{"compound": "alpha-Al2O3", "system": "substitutional mercury impurity at the aluminum site, charge +1, spin 1, about C3 symmetry, nucleus: Al with 6 O at 1.84 to 1.98 Å, 3.27 Å from the atom with the most spin, mean of 3 alike", "method": "HSE06", "remark": "the isotropic part lacks core polarization", "smallest-magnitude principal value of the ²⁷Al hyperfine tensor [MHz]": -2.72, "intermediate-magnitude principal value of the ²⁷Al hyperfine tensor [MHz]": -3.61, "largest-magnitude principal value of the ²⁷Al hyperfine tensor [MHz]": -3.90}
{"compound": "w-AlN", "system": "hafnium-scandium pair (Hf_Al–Sc_Al), charge 0, spin 1/2, about C1 symmetry, nucleus: Al with 4 N at 1.84 to 1.91 Å, 3.14 Å from the atom with the most spin", "method": "HSE06", "remark": "the isotropic part lacks core polarization", "smallest-magnitude principal value of the ²⁷Al hyperfine tensor [MHz]": 15.7, "intermediate-magnitude principal value of the ²⁷Al hyperfine tensor [MHz]": 16.2, "largest-magnitude principal value of the ²⁷Al hyperfine tensor [MHz]": 18.4}